Simulation summary

| compound | method | remark | insulator density [g/cm³] | insulator's optical permittivity |
|---|---|---|---|---|
| single-layer WS2 channel with an a-Zr0.9Si0.1O1.71N0.19 dielectric | r2SCAN | a learned potential made the glass; this method failed its lab check | 4.886 | 4.441 |
| 4H-SiC channel with an a-Zr0.7B0.3O1.35N0.34 dielectric | r2SCAN | a learned potential made the glass | 4.566 | 4.498 |
| GaN channel with an a-Tm0.9Y0.1O1.5 dielectric | r2SCAN | a learned potential made the glass | 8.599 | 3.767 |
| GaN channel with an a-Be0.9Lu0.1O0.64N0.27 dielectric | r2SCAN | a learned potential made the glass | 3.754 | 3.345 |
| GaN channel with an a-Pr0.5Si0.5O1.07N0.46 dielectric | r2SCAN | a learned potential made the glass | 4.912 | 3.836 |
| amorphous Ga0.5Si0.5O1.07N0.46 on 4H-SiC | r2SCAN | a learned potential made the glass | 3.483 | 3.015 |
| amorphous Zn0.8Tm0.2O0.94N0.1 on GaN | r2SCAN | a learned potential made the glass | 6.361 | 4.324 |
| amorphous Dy0.9Al0.1O0.91N0.39 on GaN | r2SCAN | a learned potential made the glass | 7.952 | 4.582 |
| Si channel with an a-Zr0.9Y0.1O1.95 dielectric | r2SCAN | a learned potential made the glass; this method failed its lab check | 5.237 | 4.391 |
| GaN channel with an a-Si0.5Sm0.5O1.27N0.32 dielectric | r2SCAN | a learned potential made the glass | 5.088 | 3.436 |
| GaN channel with an a-Hf0.7Ca0.3O1.7 dielectric | r2SCAN | a learned potential made the glass | 7.228 | 3.720 |
| single-layer MoS2 channel with an a-Y2O3 dielectric | r2SCAN | a learned potential made the glass; this method failed its lab check | 4.997 | 3.810 |